First-principles data

According to HSE06+D3(BJ), C6H4S4 (P-1, #2) (P = 1 GPa) has a calculated minimum direct band gap of 2.518 eV and a hole effective mass (harmonic mean over directions) of 1.997 m_e. According to MACE-MPA-0 (machine-learned potential), the hafnium cobalt nickel silicide Hf4CoNi3Si4 (Pm, #6) has a volume of 14.7 Å³ per atom. According to BEEF-vdW, MnFeIr2Co2In2 (P-4m2) has a volume of 14.9 Å³ per atom. According to DFT-PBEsol, PdNi5 (C2/m) (on the lattice of FeNi5) has a DOS near EF (about ±0.2 eV) of 1.570 states/eV per atom, a spin polarization P close to the Fermi level of -78.12 % and a maximum local spin moment of 0.655 μB. At the DFT-r2SCAN level, V2Pd3Pt3 intermetallic (Pmmm, #47) shows a mass density of 14.35 g cm⁻³, an average distance from each atom to its closest neighbor of 2.726 angstrom, a lattice parameter along the a axis of 3.844 angstrom, a b of 3.867 angstrom, a unit cell dimension c of 7.836 angstrom and an average distance from the V site to its 12 nearest neighbors of 2.741 angstrom. According to DFT (LDA), UGeTe (I4/mmm, #139) has a heat of formation of -0.42 eV per atom. According to DFT-PBEsol, the palladium nickel platinum silicide PdNiPtSi2 (Pmc2_1, #26) ((100) plane strained biaxially by +2.4%, remaining dimensions unchanged) has a DOS near EF (about ±0.2 eV) of 0.167 states/eV per atom, a strain energy Es of 19.26 meV per atom and a ⟨σ∥⟩ (tension positive) of 9.097 GPa. According to SCAN, Zr2WMo intermetallic (P4mm, #99) has a DOS near EF (about ±0.2 eV) of 0.970 states/eV per atom and an avg. Fermi velocity vF of 3.658 10⁵ m/s. At the HSE06+D3(BJ) level, C10H10Cl4N2Pt (C2/m) (at 3 GPa) shows a calculated minimum direct band gap of 2.171 eV. According to DFT-HSE06, In2CN2O2 (P6_3/mmc, #194) has a volume of 12.5 Å³ per atom. At the ADP (force field) level, TaCu intermetallic (R-3m, #166) (remark: doubtful: it relaxed to a cell whose proportions differ from the given one's by over 8%) shows a bulk modulus B of 197 GPa. At the DFT-r2SCAN level, Pt2Ge3Se5 (R-3m, #166) (P = 6 GPa) (remark: doubtful) shows a DOS near EF (about ±0.2 eV) of 0.378 states/eV per atom.